At the r2SCAN+D3(BJ)-ATM level, the (11-20) surface of In2CO in R3m (3.7 Å film) (remark: doubtful: it includes the strain energy of another functional's geometry) shows a surface energy per unit area of 0.96 J m-2. At the DFT (PBE) level, a HfSn(0 0 1) slab in P2_13 (11.2 Å film) (remark: doubtful: it includes the strain energy of another functional's geometry) shows a surface energy per unit area of 1.15 J m-2. At the DFT (r2SCAN) level, a bcc indium metal(0 0 1) slab (17.1 Å film) (remark: doubtful: it includes the strain energy of another functional's geometry) shows a surface energy per unit area of 0.40 J m-2. When In (phase not stated) is measured, the mean surface energy is 0.674 J/m² (high temperature, printed temperature unit doubtful). At the MACE-MPA-0 (machine-learned potential) level, a Cr3NiSb4(10-10) slab in P-3m1 (6.8 Å film) shows a surface energy per unit area of 0.81 J m-2. According to DFT (PBEsol), a Co5Ni(0 0 1) slab in P2/m (12.0 Å film) has a surface energy per unit area of 2.58 J m-2. At the PW91 level, a wurtzite aluminium nitride(10-10) slab in P6_3mc (13.5 Å film) (remark: doubtful: it includes the strain energy of another functional's geometry) shows a surface energy per unit area of 2.14 J m-2. According to MACE-MPA-0 (machine-learned potential), a La2NiS4(1 0 0) slab in I4/mmm (7.0 Å film) has a surface energy per unit area of 0.44 J m-2. At the MACE-MPA-0 (machine-learned potential) level, the (001) surface of YNbO4 in P2/c (5.3 Å film) shows a surface energy per unit area of 0.75 J m-2. At the DFT (r2SCAN) level, a γ-aluminium hydride(0 1 0) slab (11.0 Å film) (remark: doubtful: it includes the strain energy of another functional's geometry) shows a surface energy per unit area of 0.56 J m-2. According to DFT (PBE), the (110) surface of NiCu5 in P4/mmm (7.1 Å film) (remark: doubtful: it includes the strain energy of another functional's geometry) has a surface energy per unit area of 1.60 J m-2. According to DFT (PBE), the (10-10) surface of wurtzite ZnS in P63mc (13.1 Å film) (remark: doubtful: it includes the strain energy of another functional's geometry) has a surface energy per unit area of 0.37 J m-2. At the PET-OMAD-S (machine-learned potential) level, the (001) surface of rock-salt PbSe in Fm-3m (12.5 Å film) shows a surface energy per unit area of 0.20 J m-2. At the SevenNet-l3i5 (machine-learned potential) level, the (1 0 0) facet of hafnium dioxide (HfO2) in P4_2/nmc (10.8 Å film) shows a surface energy per unit area of 0.95 J m-2. According to AM05, a HfNF(1 1 0) slab in F-43m (16.3 Å film) (remark: doubtful: it includes the strain energy of another functional's geometry) has a surface energy per unit area of 1.10 J m-2. According to DFT (PBEsol), an YScInN3(1 0 0) slab in C2/m (9.8 Å film) has a surface energy per unit area of 2.32 J m-2. At the DFT (PBE) level, a Ta2VC3(1 1 0) slab in I4/mmm (8.8 Å film) shows a surface energy per unit area of 1.43 J m-2.